Calculated properties

interstitial H in a stack of monoclinic HfO2(010) between TiN(001) electrodes with 7.5 more O per nm², 3.9 Å inside the electrode from interface 2, 9.4×10¹³ per cm² | LAK (remark: one site in one model; only metastable here; only its sign was checked against measurements) | shift of the electron barrier (positive if the effective work function rises) -0.03 eV
H_O in an amorphous HfO$_{2}$/amorphous SiO$_{2}$ stack between TiN(001) electrodes with 1.7 excess O per nm², interface 2 (electrode/a-SiO$_{2}$), 2.1 Å from the electrode's outer plane, site bound to 1 Si + 1 Ti, 8.6×10¹³ /cm² | LAK (remark: one site in one model; only its sign was checked against measurements) | shift of the electron barrier (positive if the effective work function rises) -0.16 eV
Hf in place of Al in the a-Al$_{2}$O$_{3}$ stack between Mo(110) electrodes, with an added 6.2 O/nm², 2.3 Å from the outermost electrode plane at interface 1, site bonded to 5 O, 8.9×10¹³ cm⁻² | GGA-PBEsol (remark: one site in one model; only its sign was checked against measurements) | shift of the electron barrier (positive if the effective work function rises) -0.05 eV
oxygen vacancy in a stack of (001)-oriented monoclinic HfO$_{2}$ between two Ti$_{3}$AlC(001) electrodes, interface 1, m-HfO$_{2}$ side, 4.1 Å from the electrode's surface plane, site bonded to 4 Hf, 7.5×10¹³ /cm² | LAK (remark: one site in one model; only its sign was checked against measurements) | shift of the electron barrier (positive if the effective work function rises) 0.01 eV
N_i in a supercell of a-ZrO$_{2}$ between TiN(001) electrode slabs with an added 5.2 O per nm², 0.9 Å from the outermost atomic plane of the electrode at interface 1, 8.6×10¹³ cm⁻² | LAK (remark: one site in one model; only its sign was checked against measurements) | shift of the electron barrier (positive if the effective work function rises) -0.05 eV